Calculated properties

reaction Al(N(CH3)2)(C2H5)2* → Al(N(CH3)2)(C2H5)* + C2H5* on D023-ZrAl3(110) / non-spin-polarized r2SCAN+rVV10//rev-vdW-DF2 in VASP (remark: the same calculation in rev-vdW-DF2 missed its lab check; these minima needn't be the lowest) / forward barrier from the local minimum just before the transition state 0.259 eV / reverse barrier from the local minimum just after the transition state 0.238 eV
reaction CH3CH2CH2* → CH3CHCH2* + H* on C54-TiSi2(131) / non-spin-polarized r2SCAN+rVV10//rev-vdW-DF2 in VASP (remark: the same calculation in rev-vdW-DF2 missed its lab check; these minima needn't be the lowest) / forward barrier from the local minimum just before the transition state 0.390 eV / reverse barrier from the local minimum just after the transition state 0.149 eV
reaction SiClCH2CHCH2* → SiCH2CHCH2* + Cl* on CoSi2(110) / non-spin-polarized r2SCAN+rVV10//rev-vdW-DF2 in VASP (remark: the same calculation in rev-vdW-DF2 missed its lab check; these minima needn't be the lowest) / forward barrier from the local minimum just before the transition state 0.349 eV / reverse barrier from the local minimum just after the transition state 0.626 eV